| Crystal | Space group | System | Method | Remark | Result | measured |
|---|---|---|---|---|---|---|
| BaPbZr2O6 | Pmm2 | +3% biaxial strain in the (001) plane, other dimensions held | DFT (r2SCAN) | doubtful | reciprocal of the direction-averaged inverse hole effective mass 1.726 mₑ; strain-induced change in total energy 26.00 meV per atom | - |
| ZrTe2 | P-3m1, No. 164 | - | r2SCAN+rVV10 | - | electronic DOS in a window of about ±0.2 eV centered on the Fermi energy 0.209 states/eV per atom; Fermi-surface average of vF 3.977 10⁵ m/s | - |
| ordered CdS0.5Se0.5 | P3m1, No. 156 | - | Stillinger-Weber (force field) | - | atomic volume 26.2 Å³ per atom | - |
| CaMg2Bi2 | P-3m1, No. 164 | +1% biaxial strain in the (0001) plane, other dimensions held | DFT (PBEsol) | - | wavenumber of the lowest-lying optical phonon at the Brillouin zone centre (negative if imaginary) 55.86 cm-1 | - |
| Co2ZrSnH6 | Amm2 | - | PET-OMat-S (machine-learned potential) | - | enthalpy of formation -0.07 eV per atom | - |
| Ti4Al2CN | P-3m1, No. 164 | at 2.5 GPa | DFT (PBEsol) | - | length of lattice vector a 2.992 angstrom; c-axis lattice parameter 13.50 angstrom; ρ_calc 4.307 g/cm3; mean distance to the closest neighbouring atom 2.256 angstrom; shortest Al–neighbor distance in the first coordination shell 2.811 angstrom; d_max from Al to its first coordination shell 2.992 angstrom | Ti2AlC0.5N0.5 (alloy, 211 MAX phase, P63/mmc) at ambient pressure: density = 4.2 g/cm³ |
| rock-salt ZrN | Fm-3m, No. 225 | - | DFT (PBEsol) | - | length of lattice vector a 4.554 angstrom; ρ_calc 7.399 g/cm3; mean distance to the closest neighbouring atom 2.277 angstrom | a = 4.567 Å (NaCl type), density = 7290 kg/m³, or 7.29 g/cm³ (theoretical pore-free density) |
| Mg2SnHgO4 | R3m, No. 160 | on the lattice of Mg2GeHgO4 | PBE+D3(BJ) | - | electronic DOS in a window of about ±0.2 eV centered on the Fermi energy 0.177 states/eV per atom | - |